Simulation summary

r2SCAN molecular dynamics predicts that a struck Si lattice atom in Si (No. 227) ([0.03 -1 0.37] recoil in a 144-atom cell at 0 K, 4-fold Si coordination, launched 43° from the vector to a bonded neighbour, initial line of flight passing 1.2 Å from the Si atom 4.3 Å ahead) (remark: not checked against measurements; may be too low, as the damage wasn't relaxed; from the kinematics of one head-on collision with a free atom) has a threshold H ion energy for any lasting displacement damage of 112 eV, a threshold He ion energy for any lasting displacement damage of 34.3 eV, a threshold B ion energy for any lasting displacement damage of 18.7 eV, a threshold F ion energy for any lasting displacement damage of 15.6 eV, a threshold Ar ion energy for any lasting displacement damage of 15.5 eV and a threshold As ion energy for any lasting displacement damage of 18.9 eV.

r2SCAN molecular dynamics gives a recoiling Si atom in Si3N4 (β-Si3N4 structure, bonded to 4 N, 182-atom cell at 0 K, kicked about 3° off the line of one of its bonds, away from that neighbour, 68° from pointing at a bonded neighbour, 87° from the c axis, on a line that passes 1.4 Å from the N atom 4.8 Å ahead) (remark: not checked against measurements; from the kinematics of one head-on collision with a free atom) a threshold H ion energy for any lasting displacement damage of 280 eV, a threshold He ion energy for any lasting displacement damage of 85.6 eV, a threshold B ion energy for any lasting displacement damage of 46.6 eV, a threshold F ion energy for any lasting displacement damage of 38.8 eV, a threshold Ar ion energy for any lasting displacement damage of 38.6 eV and a threshold As ion energy for any lasting displacement damage of 47.1 eV.

r2SCAN molecular dynamics predicts that a struck N lattice atom in AlN (No. 186) (WZ, PKA coordinated by 4 Al, 192 atoms, 0 K, [0.45 -1 0.55 0.56] recoil, 32° to a PKA→bonded neighbor vector, impact parameter b = 1.0 Å for Al 1.6 Å downrange) (remark: not checked against measurements; from the kinematics of one head-on collision with a free atom) has a threshold H ion energy for any lasting displacement damage of 86.2 eV, a threshold He ion energy for any lasting displacement damage of 31.2 eV, a threshold B ion energy for any lasting displacement damage of 22.0 eV, a threshold F ion energy for any lasting displacement damage of 22.1 eV, a threshold Ar ion energy for any lasting displacement damage of 28.1 eV and a threshold As ion energy for any lasting displacement damage of 40.7 eV.